DFT results

With PBEsol + Boltzmann transport with a constant relaxation time, we obtain for OsTiSi in Ima2 (structure optimized with r2SCAN, axes chosen so that b > a > c) (remark: the same calculation in r2SCAN missed its lab check on Hall coefficients for a constant mean free path; a component's sign depends on the scattering that is assumed; so anisotropic that a polycrystal's value can lie far from the mean) an ordinary weak-field Hall coefficient at 295 K (negative if electron-like) (field along a) of -1.82 ×10⁻¹⁰ m³/C, an ordinary weak-field Hall coefficient at 295 K (negative if electron-like) (field along b) of 4.50 ×10⁻¹⁰ m³/C, an ordinary weak-field Hall coefficient at 295 K (negative if electron-like) (field along c) of -2.23 ×10⁻¹⁰ m³/C and an ordinary weak-field Hall coefficient at 295 K (negative if electron-like) (averaged over directions) of 0.150 ×10⁻¹⁰ m³/C.
With PBEsol + Boltzmann transport with a constant relaxation time, we obtain for GaAu₂ in Cmc2₁ (r2SCAN-relaxed structure, a < c < b) (remark: the same calculation in r2SCAN missed its lab check on Hall coefficients for a constant mean free path) an ordinary weak-field Hall coefficient at 295 K (negative if electron-like) (field along a) of -3.37 ×10⁻¹⁰ m³/C, an ordinary weak-field Hall coefficient at 295 K (negative if electron-like) (field along b) of 2.23 ×10⁻¹⁰ m³/C, an ordinary weak-field Hall coefficient at 295 K (negative if electron-like) (field along c) of 5.41 ×10⁻¹⁰ m³/C and an ordinary weak-field Hall coefficient at 295 K (negative if electron-like) (averaged over directions) of 1.43 ×10⁻¹⁰ m³/C.